Simulation summary

H on P's site in InAlP2 in P-4m2 was studied in r2SCAN meta-GGA, where its Bader charge of the H atom in charge state +2 equals -0.74 e, its Bader charge of the H atom in charge state 0 equals -0.82 e, its Bader charge of the H atom in charge state -1 equals -0.85 e and its Bader charge of the H atom in charge state -2 equals -0.77 e.
Within r2SCAN+rVV10, a H interstitial defect in orthorhombic Sb2Se3 in Pnma is found to have a Bader charge of the H atom in charge state +1 of -0.03 e and a Bader charge of the H atom in charge state -1 of -0.35 e.